Computed values

Q: What does rev-vdW-DF2 give for the reaction SiCl2* → SiCl* + Cl* on Si-terminated MnP-type RhSi(011) (axes b < a < c)?
A: The Si-Cl bond length in the transition state (breaking bond) is 3.46 angstrom, the ν‡ (magnitude of the imaginary frequency, fixed slab) is 105 cm^-1, the Q_ads^TS (Bader, net) is -0.06 e and the zero-point energy correction to the forward activation energy is -0.02 eV.

Task: estimate the PBE0-D3(BJ) result for the gas-phase reaction MoCl4 + H2 → MoHCl3 + HCl (remark: not checked against measurements).
Answer: enthalpy change of the reaction at 298 K 95.9 kJ/mol and reaction entropy ΔSr (298 K, 1 bar) 38 J/(mol K)